Calculated properties

At the r²SCAN+U level, AuGe7V16O48 in P-1 shows a density of 5.15 g/cm3 and a formation energy ΔE$_{cp}$ relative to the most competing phases of 81 meV atom⁻¹.
According to HSE06, MoSnO$_4$ in P2$_1$3, #198 has a computed E$_g$ (direct) of 3.96 eV and a computed E$_g$ (with SOC) of 3.92 eV.
According to r²SCAN, In$_2$Mg$_9$O$_{12}$ in P-3m1, #164 has a mean atomic volume of 10.3 Å^3/atom.
At the r²SCAN level, RbSc19Zr4O4 in P-6m2 shows a heat of formation of -0.87 eV atom⁻¹.
According to r²SCAN+rVV10, the (10-14) surface of KYTe2 in R-3m has a γ$_{surf}$ of 0.41 J/m^2.
At the r²SCAN+D4 level, YZnC6 in P6/mmm shows a heat of formation of -0.13 eV atom⁻¹.
At the r²SCAN+rVV10 level, La24AcAs23 in I4/mmm (remark: the magnetic order is undecided) shows a magnetic moment per atom of 0.06 μB per atom.
At the r²SCAN level, wurtzite beryllium oxide shows a heat of formation of -2.98 eV atom⁻¹. Experimentally, BeO (P63mc) has a formation enthalpy of -609.4 kJ/mol (bromellite, 298.15 K).
At the r²SCAN level, Au$_2$Na$_8$Te$_5$Cl$_{30}$ in P-1, #2 shows a magnetic moment per atom of 0.00 μB per atom.
At the r²SCAN level, PdTa$_2$ in P4/nmm, #129 shows a magnetic moment per atom of 0.00 μB per atom.
At the r²SCAN level, BeB12H12 in I4/mcm shows a heat of formation of -0.21 eV atom⁻¹.
At the r²SCAN level, CuVMo3S8 in Pnma shows a formation energy ΔE$_{cp}$ relative to the most competing phases of 38 meV atom⁻¹.
According to r²SCAN, Sn$_{11}$Pd$_{12}$ZrLa$_{12}$ in Amm2, #38 has a heat of formation of -0.93 eV atom⁻¹.
At the r²SCAN level, V$_3$CaSb$_4$ in Fmmm, #69 shows a bulk modulus of 56 GPa.
According to r²SCAN, sodium orthoborate in R-3c, #167 has a heat of formation of -2.11 eV atom⁻¹.
According to r²SCAN+rVV10, a $\mathrm{Cu_{i}}$ center in TiInSc$_7$Mg$_2$Te$_{14}$Se$_2$ in R3m, #160 (remark: in a cell of 27 atoms, may include the filling of a band) has a binding energy E$_b$ of one inserted Cu atom of -0.16 eV.